DFT results

r2SCAN+U run on Fe₂O₉ScSr₃ in P3̄m1 finished: net spin moment = 0.47 μB/atom